non-crystalline Ga-Zn oxide of metal composition Ga:Zn = 1:2, Ga atom (bonded to 4 O; 2.43 Å from the defect) at interstitial H (charge +1; as a hydroxyl; nearest metals Zn at 2.3 Å, Ga at 2.4 Å, Ga at 2.8 Å, Zn at 3.0 Å and Zn at 3.1 Å) | HSE06 on r2SCAN geometries (remark: such values missed their lab check; a learned potential made the glass; includes a lasting rearrangement of the glass) | NQCC C_Q for Ga-71 26.4 MHz
gas-phase negative ion formation via e⁻ + SiF₃(NCO) → SiF₂(NCO)⁻ + F | ωB97M-V//ωB97X-D3(BJ) (remark: not checked against measurements) | 0 K thermochemical threshold energy 4.33 eV
clean C54-TiSi₂(001), reaction SiMe3(NMe2) → C5H14NSi* + H* (by C-H scission; SiMe3(NMe2) = (dimethylamino)trimethylsilane), supercell area of 1.57 nm² | r2SCAN+rVV10 (remark: the slab has a lower form) | q_Bader of the reacting Ti atom at the transition state 1.36 e | q_Bader of the reacting C atom at the transition state -1.12 e | q_Bader of the reacting H atom at the transition state -0.33 e
monoclinic HfO₂, nitrogen incorporated on the oxygen sublattice, O site, CN = 3 (Hf), d_avg = 2.08 Å, M = 1 μB (q = +2), 0 μB (q = +1), metastable at q = +2 | DD-r2SCAN (remark: one charge is never the lowest (negative U)) | charge-state transition level (+2/+1) referenced to the VBM 2.06 eV | charge-state transition level (+2/+1) under the CBM 4.52 eV
Al atom dissolved interstitially in amorphous SiO₂, q = +2, average of the lowest-energy sites of the cells | r2SCAN meta-GGA (remark: this method missed its lab check; a learned potential made the glass; charge or spin leaves the guest in some cells) | distance between Al and the closest atom 1.70 Å
the aqueous cleavage of the Ge-N bond of Ge(OH)3-NH2 (a cluster model of the oxidised surface of a nitride of Ge) by HF2⁻, 3 further explicit waters, etchant at 1 mol/L, associative path | B3LYP-D4/C-PCM (remark: this method missed its lab check) | free energy rise between the two structures that determine the ωB97M-V barrier (25 °C) 20.1 kJ mol⁻¹
gas-phase dissociative electron attachment e⁻ + ScCl3(SMe2) → ScCl3⁻ + Me2S | r2SCAN-D4//ωB97X-D3(BJ) (remark: not checked against measurements) | 0 K thermochemical threshold energy -0.47 eV
F_O defect in a-In-Ga-Zn-O with a cation ratio of In:Ga:Zn = 2:3:1, charge -1, as a fluoride ion, with two electrons trapped near it, with F bonded to Ga at 1.87 Å, In at 2.10 Å | r2SCAN meta-GGA (remark: a learned potential made the glass; in a larger cell the conduction band may take its electrons) | highest local vibrational mode frequency of the defect (harmonic, frozen host) 494 1/cm | Bader effective charge of that F -0.78 e